First-principles data

At the optB88-vdW level, cubic ZrVRu2 (Fm-3m) shows a formation energy per atom of -0.35 eV per atom. According to MACE-MPA-0 (machine-learned potential), tetragonal LaRuCoAs2 (I-4m2) has a formation energy per atom of -0.74 eV per atom. According to WC, rhombohedral Ba2AsI (R-3m) (remark: doubtful: it includes the strain energy of another functional's geometry) has a formation energy per atom of -1.57 eV per atom. According to HSE06, rhombohedral pentacopper silicide (R32) has a formation energy per atom of -0.05 eV per atom. According to LDA, orthorhombic ordered KNa0.5Li0.5ZnTe2 (C222) has a formation energy per atom of -0.77 eV per atom. At the optB88-vdW level, Zn2Sn2As3Sb (C2) (remark: doubtful: it includes the strain energy of another functional's geometry) shows a formation energy per atom of -0.13 eV per atom. At the SevenNet-l3i5 (machine-learned potential) level, cubic Sc2AuCu (Fm-3m) shows a formation energy per atom of -0.55 eV per atom. According to optB88-vdW, YRh2PtB (P4/mmm) (remark: doubtful: it includes the strain energy of another functional's geometry) has a formation energy per atom of -0.87 eV per atom. According to PBEsol, orthorhombic LaYPdGa (Amm2) has a formation energy per atom of -0.69 eV per atom. At the LDA level, tetragonal Cs2AgCl7 (I4/mmm) shows a formation energy per atom of -1.36 eV per atom. At the PBEsol+D3(BJ) level, tetragonal Mg2NaAlTe4 (I-42m) (remark: doubtful: it relaxed to a cell whose proportions differ from the given one's by over 8%) shows a formation energy per atom of -0.63 eV per atom. At the PET-MAD-S 1.6 (machine-learned potential) level, SnPo (F-43m) shows a formation energy per atom of 0.12 eV per atom. At the r2SCAN level, tetragonal Li3AgI4 (I-42m) shows a formation energy per atom of -1.24 eV per atom. At the PBEsol level, Zr2InC (R3m) shows a formation energy per atom of -0.77 eV per atom. At the PET-OMAD-S (machine-learned potential) level, trigonal SnPb2SSe2 (P-3m1) shows a formation energy per atom of -0.51 eV per atom. At the PBEsol level, RbAuS2O8 (P-1) shows a formation energy per atom of -1.31 eV per atom. According to vdW-DF3-opt1, hexagonal HfZrNbN3 (P-6m2) (remark: doubtful: it includes the strain energy of another functional's geometry) has a formation energy per atom of -1.77 eV per atom. At the r2SCAN level, Cd7S4TeSe2 (Cm) shows a formation energy per atom of -0.76 eV per atom. At the vdW-DF-cx level, Zn5STe4 (R3m) shows a formation energy per atom of -0.38 eV per atom. At the HSE06 level, cubic YScCu2 (Fm-3m) shows a formation energy per atom of -0.24 eV per atom. According to WC, orthorhombic CdHgZnSe3 (Imm2) has a formation energy per atom of -0.47 eV per atom. At the PET-OMat-S (machine-learned potential) level, monoclinic Na2LaBiSe2S2 (P2/m) shows a formation energy per atom of -1.26 eV per atom. According to PET-MAD-S 1.6+D3(BJ) (machine-learned potential), monoclinic ordered SiS0.5Te0.5Se (Cm) has a formation energy per atom of -0.45 eV per atom. According to LDA, monoclinic Ca3Sn2PbTe6 (C2/m) has a formation energy per atom of -1.01 eV per atom.